Calculated properties

Task: estimate the DFT-r2SCAN result for SnAl2MgO6 (No. 164) (at 6 GPa).
Answer: onset of strong absorption (10 per μm) 5.702 eV, reflectance at 589 nm 9.280 %, refractive index at 589 nm 1.873, extinction coefficient at 589 nm 0.068, refractive index at 193 nm 2.009 and extinction coefficient at 193 nm 0.266

Q: What does r2SCAN+rVV10 give for SrPbZn2O2S2 (P3m1) (-2.4% uniaxial strain along [11-20])?
A: The onset of strong absorption (10 per μm) is 3.369 eV, the reflectance at 589 nm is 19.45 %, the refractive index at 589 nm is 2.578, the extinction coefficient at 589 nm is 0.000, the refractive index at 193 nm is 2.288 and the extinction coefficient at 193 nm is 1.371.

Task: estimate the B3LYP result for POCl3 (No. 31) (at 1.5 GPa).
Answer: onset of strong absorption (10 per μm) 7.519 eV, reflectance at 589 nm 6.198 %, refractive index at 589 nm 1.663, extinction coefficient at 589 nm 0.000, refractive index at 193 nm 1.912 and extinction coefficient at 193 nm 0.000

Measurements on Xe (solid, Fm-3m) find a refractive index of 1.49 (40 K).
Q: What does r2SCAN+D3(BJ) give for Xe (xenon) (No. 229)?
A: The onset of strong absorption (10 per μm) is 7.652 eV, the reflectance at 589 nm is 4.537 %, the refractive index at 589 nm is 1.541, the extinction coefficient at 589 nm is 0.000, the refractive index at 193 nm is 1.787 and the extinction coefficient at 193 nm is 0.000.

Task: estimate the DFT-PBEsol result for ZnLi2SiS2Te2 (No. 5).
Answer: onset of strong absorption (10 per μm) 2.648 eV, reflectance at 589 nm 26.29 %, refractive index at 589 nm 3.100, extinction coefficient at 589 nm 0.112, refractive index at 193 nm 2.195 and extinction coefficient at 193 nm 2.123

Task: estimate the v2-sregTM result for TiCdSi2O7 (No. 5) (at the lattice parameters of CdZrSi2O7).
Answer: onset of strong absorption (10 per μm) 3.012 eV, reflectance at 589 nm 14.27 %, refractive index at 589 nm 2.214, extinction coefficient at 589 nm 0.000, refractive index at 193 nm 1.737 and extinction coefficient at 193 nm 0.730

Task: estimate the DFT-r2SCAN result for Pb5STe4 (No. 166).
Answer: onset of strong absorption (10 per μm) 1.618 eV, reflectance at 589 nm 61.15 %, refractive index at 589 nm 6.630, extinction coefficient at 589 nm 3.168, refractive index at 193 nm 1.277 and extinction coefficient at 193 nm 1.262

Task: estimate the DFT-PBEsol result for K2PdSe2 (Cmc21) (on the lattice of K2PdS2).
Answer: onset of strong absorption (10 per μm) 1.818 eV, refractive index at 589 nm 3.487, refractive index at 193 nm 1.797 and extinction coefficient at 193 nm 1.152

Q: What does DFT-r2SCAN give for AlNaS2 (No. 160) (at the lattice parameters of AgAlS2)?
A: The onset of strong absorption (10 per μm) is 4.386 eV, the reflectance at 589 nm is 16.14 %, the refractive index at 589 nm is 2.343, the extinction coefficient at 589 nm is 0.000, the refractive index at 193 nm is 2.899 and the extinction coefficient at 193 nm is 1.480.

Q: What does r2SCAN+D3(BJ) give for TeSe3O8 (No. 6) (+2% uniaxial deformation along [010])?
A: The onset of strong absorption (10 per μm) is 4.274 eV, the reflectance at 589 nm is 14.15 %, the refractive index at 589 nm is 2.206, the extinction coefficient at 589 nm is 0.000, the refractive index at 193 nm is 2.102 and the extinction coefficient at 193 nm is 1.510.

Task: estimate the TASK result for HfOI2 (R3m).
Answer: onset of strong absorption (10 per μm) 3.476 eV, reflectance at 589 nm 20.25 %, refractive index at 589 nm 2.620, extinction coefficient at 589 nm 0.190, refractive index at 193 nm 2.176 and extinction coefficient at 193 nm 1.264

Q: What does DFT-HSE06 give for MoBa3O6 (No. 12)?
A: The onset of strong absorption (10 per μm) is 4.171 eV, the reflectance at 589 nm is 15.33 %, the refractive index at 589 nm is 2.287, the extinction coefficient at 589 nm is 0.000, the refractive index at 193 nm is 1.644 and the extinction coefficient at 193 nm is 0.643.

Task: estimate the GW (G₀W₀@r2SCAN) result for TiHfSr2O6 (No. 123) (at 2.5 GPa).
Answer: onset of strong absorption (10 per μm) 5.003 eV, reflectance at 589 nm 12.21 %, refractive index at 589 nm 2.075, extinction coefficient at 589 nm 0.000, refractive index at 193 nm 1.914 and extinction coefficient at 193 nm 0.929

Task: estimate the DFT-r2SCAN result for CuSiBiS (No. 160).
Answer: onset of strong absorption (10 per μm) 1.621 eV, reflectance at 589 nm 38.83 %, refractive index at 589 nm 3.933, extinction coefficient at 589 nm 1.175, refractive index at 193 nm 1.835 and extinction coefficient at 193 nm 2.064

Q: What does TASK give for BiTeF (No. 156)?
A: The onset of strong absorption (10 per μm) is 2.786 eV, the reflectance at 589 nm is 29.56 %, the refractive index at 589 nm is 3.381, the extinction coefficient at 589 nm is 0.088, the refractive index at 193 nm is 1.179 and the extinction coefficient at 193 nm is 2.531.

Task: estimate the rev-vdW-DF2 result for InYCl6 (No. 5).
Answer: onset of strong absorption (10 per μm) 3.812 eV, reflectance at 589 nm 11.13 %, refractive index at 589 nm 2.001, extinction coefficient at 589 nm 0.000, refractive index at 193 nm 1.288 and extinction coefficient at 193 nm 0.886

Task: estimate the DFT-PBEsol result for Ba3GeSe4 (No. 123).
Answer: onset of strong absorption (10 per μm) 1.445 eV, reflectance at 589 nm 36.61 %, refractive index at 589 nm 2.890, extinction coefficient at 589 nm 1.762, refractive index at 193 nm 1.786 and extinction coefficient at 193 nm 1.719

Q: What does DFT-r2SCAN give for K5H4Br (No. 166)?
A: The onset of strong absorption (10 per μm) is 4.125 eV, the reflectance at 589 nm is 6.402 %, the refractive index at 589 nm is 1.677, the extinction coefficient at 589 nm is 0.000, the refractive index at 193 nm is 1.207 and the extinction coefficient at 193 nm is 0.525.

Task: estimate the B3PW91 result for Al2MgSiO6 (No. 164).
Answer: onset of strong absorption (10 per μm) 7.887 eV, reflectance at 589 nm 6.108 %, refractive index at 589 nm 1.657, extinction coefficient at 589 nm 0.000, refractive index at 193 nm 1.816 and extinction coefficient at 193 nm 0.057

Q: What does rMGGAC give for CdPb3SSe3 (Immm) (Imm2 order with 42% unlike pairs)?
A: The onset of strong absorption (10 per μm) is 2.051 eV, the reflectance at 589 nm is 40.03 %, the refractive index at 589 nm is 4.363, the extinction coefficient at 589 nm is 0.584, the refractive index at 193 nm is 1.046 and the extinction coefficient at 193 nm is 1.581.

As measured, unstrained AgGaSe2 (chalcopyrite, I-42d) has a refractive index of 2.8.
Task: estimate the M06-SX result for AgGaSe2 (silver gallium selenide) (No. 84) (at the lattice parameters of AuGaSe2).
Answer: onset of strong absorption (10 per μm) 4.297 eV, reflectance at 589 nm 14.58 %, refractive index at 589 nm 2.235, extinction coefficient at 589 nm 0.000, refractive index at 193 nm 2.334 and extinction coefficient at 193 nm 1.389

Q: What does DFT-r2SCAN give for Si3GeC6 (No. 8) (-1.2% uniaxial deformation along [100])?
A: The onset of strong absorption (10 per μm) is 3.790 eV, the reflectance at 589 nm is 23.38 %, the refractive index at 589 nm is 2.872, the extinction coefficient at 589 nm is 0.028, the refractive index at 193 nm is 3.669 and the extinction coefficient at 193 nm is 1.519.

Task: estimate the DFT-HSE06 result for Mg3BaGe8O20 (No. 6).
Answer: onset of strong absorption (10 per μm) 5.674 eV, reflectance at 589 nm 8.991 %, refractive index at 589 nm 1.857, extinction coefficient at 589 nm 0.000, refractive index at 193 nm 2.142 and extinction coefficient at 193 nm 0.254

Task: estimate the DFT-r2SCAN result for Nb3KRb2O9 (No. 156).
Answer: onset of strong absorption (10 per μm) 3.828 eV, reflectance at 589 nm 16.31 %, refractive index at 589 nm 2.355, extinction coefficient at 589 nm 0.000, refractive index at 193 nm 1.011 and extinction coefficient at 193 nm 0.705

Q: What does DFT-HSE06 give for NbCuO3 (No. 14)?
A: The onset of strong absorption (10 per μm) is 2.300 eV, the reflectance at 589 nm is 28.96 %, the refractive index at 589 nm is 3.327, the extinction coefficient at 589 nm is 0.094, the refractive index at 193 nm is 2.595 and the extinction coefficient at 193 nm is 1.144.

Experiment gives unstrained KNbO3 (Amm2) a refractive index of 2.33 (at 633 nm).
Task: estimate the DFT-PBEsol result for cubic perovskite potassium niobate (ε = +3% along [001], all other strain components zero).
Answer: onset of strong absorption (10 per μm) 2.313 eV, reflectance at 589 nm 26.03 %, refractive index at 589 nm 3.080, extinction coefficient at 589 nm 0.090 and refractive index at 193 nm 1.720

Q: What does sX-LDA give for HfIn2MgN4 (No. 10)?
A: The onset of strong absorption (10 per μm) is 3.409 eV, the reflectance at 589 nm is 22.96 %, the refractive index at 589 nm is 2.840, the extinction coefficient at 589 nm is 0.000, the refractive index at 193 nm is 2.277 and the extinction coefficient at 193 nm is 1.717.

Q: What does DFT-r2SCAN give for Li6PO5F (No. 216)?
A: The onset of strong absorption (10 per μm) is 6.982 eV, the reflectance at 589 nm is 4.494 %, the refractive index at 589 nm is 1.538, the extinction coefficient at 589 nm is 0.000, the refractive index at 193 nm is 1.823 and the extinction coefficient at 193 nm is 0.083.

Q: What does DFT-PBEsol give for Sr2AgO2Br (R-3m)?
A: The onset of strong absorption (10 per μm) is 3.232 eV, the reflectance at 589 nm is 14.22 %, the refractive index at 589 nm is 2.211, the extinction coefficient at 589 nm is 0.000, the refractive index at 193 nm is 2.211 and the extinction coefficient at 193 nm is 0.652.

Task: estimate the DFT-r2SCAN result for Ta2InYO8 (No. 3) (at the lattice parameters of LaYTa2O8).
Answer: onset of strong absorption (10 per μm) 4.241 eV, reflectance at 589 nm 14.19 %, refractive index at 589 nm 2.209, extinction coefficient at 589 nm 0.000, refractive index at 193 nm 2.125 and extinction coefficient at 193 nm 1.460

Task: estimate the DFT-HSE06 result for CuCNTe (No. 186).
Answer: onset of strong absorption (10 per μm) 3.829 eV, reflectance at 589 nm 15.66 %, refractive index at 589 nm 2.310, extinction coefficient at 589 nm 0.000, refractive index at 193 nm 1.671 and extinction coefficient at 193 nm 1.185

Q: What does DFT-HSE06 give for MgBe4Te5 (No. 119)?
A: The onset of strong absorption (10 per μm) is 4.222 eV, the reflectance at 589 nm is 20.61 %, the refractive index at 589 nm is 2.663, the extinction coefficient at 589 nm is 0.000, the refractive index at 193 nm is 2.185 and the extinction coefficient at 193 nm is 3.147.